{"formula": "Ni2CaO5", "sg": "Cmcm, No. 63", "xc": "r2SCAN", "remark": "not the ground state", "lattice parameter a [angstrom]": 3.769, "lattice constant b [angstrom]": 11.91, "lattice parameter c [angstrom]": 10.45}